{"compound": "amorphous In-Ga-Zn oxide (In:Ga:Zn = 2:3:1)", "system": "O atom (neighbours Zn at 1.96 Å (which has 4 O), Ga at 2.03 Å (5 O), In at 2.11 Å (6 O), In at 2.33 Å (6 O)), defect-free, quenched sample 6, 1 eV broadening, energy scale calibrated to ZnO's measured peak", "method": "r2SCAN with a full core hole", "remark": "not checked against measurements; a learned potential made the glass", "peak cross-section of the O K-edge absorption (1st of 4 peaks) [Mb]": 1.09, "peak cross-section of the O K-edge absorption (2nd of 4 peaks) [Mb]": 0.77, "peak cross-section of the O K-edge absorption (3rd of 4 peaks) [Mb]": 0.67, "peak cross-section of the O K-edge absorption (4th of 4 peaks) [Mb]": 0.36}
{"compound": "reaction SiH(CH3)3* → SiH(CH3)2* + CH3* on Ir(111) precovered with 1.9 hfac per nm²", "system": "1.61 nm² cell, hfac: hexafluoroacetylacetonate", "method": "rev-vdW-DF2", "remark": "this method missed its lab check on clean surfaces' barriers; the barrier may be too high, as the path starts above the reactants' lowest state; further bonds break past the saddle", "activation barrier from the adsorbed reactant [eV]": 1.85, "energy of the transition state relative to the gas-phase reactant [eV]": 1.26}
{"compound": "(2×1)-reconstructed Si0.5Ge0.5(100) surface with one H bonded to each dimer atom and 3.3 HF per nm² added afterward", "system": "recoil ejection of H from the surface, momentum imparted along the outward normal to H lying 1.79 Å below the uppermost atom and held to the surface by 1 H-Ge bond, 1.22 nm² surface cell at 0 K", "method": "r2SCAN molecular dynamics", "remark": "not checked against measurements", "outward kinetic energy left to the H once it has escaped (estimated after a recoil of 3.356 eV) [eV]": 0.09, "outward kinetic energy left to the H once it has escaped (estimated after a recoil of 4.77 eV) [eV]": 1.53}
{"compound": "amorphous In-Zn oxide (In:Zn = 2:1)", "system": "O atom (bonded to 3 In; 2.41 Å from the defect) at interstitial H (charge +1; as a hydroxyl; nearest metals In at 2.6 Å, In at 2.6 Å, In at 2.9 Å, In at 3.4 Å and In at 3.5 Å)", "method": "HSE06 on r2SCAN geometries", "remark": "such values missed their lab check; a learned potential made the glass; the sign means little, as η is near 1", "quadrupole coupling C_Q of ¹⁷O [MHz]": 4.89}